Crystal	Space group	Case	Theory	Remark	Result
WMoS3Se	Pmc21	sheet, 3 layers	r²SCAN+D3(BJ)-ATM	doubtful	conduction band minimum below the vacuum level 5.0 eV
MnB	Cmcm	(001) surface, 8.8 Å film	HSEsol	-	mean density of states in a window of roughly ±0.2 eV centred on EF 0.228 states/eV per atom; spin polarization around the Fermi energy -4.79 %; largest on-site spin moment 3.464 Bohr magnetons
intermetallic TiNbWAl	#99	(110) face, 9.2 Å film	TM	-	mean density of states in a window of roughly ±0.2 eV centred on EF 0.830 states/eV per atom
SnPS3	#148	sheet, 1 layer	HSEsol	-	calculated energy band gap 2.3 eV